Simulation summary

Formula; Space group; Case; Functional; Result
Ta2IrTe6; C2/m; -; r2SCAN+rVV10; density of states at the Fermi energy including spin-orbit interaction 0.45 per eV per atom
Ba4Sn3O10; I4/mmm; La_Ba defect, site 4e at 0 0 0.3; r2SCAN with HSE06 band edges; "E(+/0) - E_VBM 3.11 eV; E_CBM - E(+/0) 0.01 eV"
Hf4TiN4; I4/m; Va_N^× defect, N-rich; r²SCAN; "energy of formation with atoms fixed at their unrelaxed positions 3.94 eV; change in net magnetic moment -1.3 Bohr magnetons"
ScRhTe; F-43m; (111) surface, ending in half a plane of Te over Rh, from the bulk band edges; r²SCAN; conduction band minimum below the vacuum level 3.98 eV
Sr3Si0.875Ge0.125O; Pnma; disordered solid solution; r2SCAN+rVV10; average volume per atom 25.4 A^3/atom
beta-Ga2O3; C2/m; Al on Ga's site next to Ca on Ga's site; HSE; "pair binding energy (isolated defects minus complex) for Al_Ga^× + Ca_Ga^• -> (Al_Ga-Ca_Ga)^• 0.12 eV; pair binding energy (isolated defects minus complex) for Al_Ga^× + Ca_Ga^× -> (Al_Ga-Ca_Ga)^× 0.10 eV; pair binding energy (isolated defects minus complex) for Al_Ga^× + Ca_Ga′ -> (Al_Ga-Ca_Ga)′ 0.05 eV"
9R Cu(0001) slab; -; terminated by Cu over Cu; r²SCAN; mean in-plane tensile surface stress 1.9 N/m
Ca2B2O5; P21/c; neutral Ca vacancy, site 4e at 0.21 0.05 0.29, Ca-rich; r²SCAN; change in net magnetic moment 0.0 Bohr magnetons